lanthanum titanium oxide La₂TiO₅ [Cmc2₁, orthorhombic]
functional: r2SCAN meta-GGA
E_form: -3.59 eV/atom

Sc₂CO [R-3m, rhombohedral]
functional: r2SCAN meta-GGA
E_form: -2.13 eV/atom

Ti2NbAl2 [P21/m]
functional: r2SCAN meta-GGA
E_form: -0.36 eV/atom

Y₄FeAs₄O [P2₁/m, monoclinic]
functional: r²SCAN+rVV10
E_form: -1.83 eV/atom

lead gold indium oxide PbAuInO₅ [P3m1, trigonal]
functional: r²SCAN+rVV10
E_form: -0.86 eV/atom

Cu₂Ga intermetallic [P2₁/m, monoclinic], no spin
functional: r2SCAN meta-GGA
E_form: -0.09 eV/atom

SnAs₂Te₄ [R-3m, rhombohedral]
functional: r²SCAN+rVV10
E_form: -0.06 eV/atom

copper nickel ruthenium oxide CuNiRu₂O₆ [R3, rhombohedral]
functional: r²SCAN+U
E_form: -1.10 eV/atom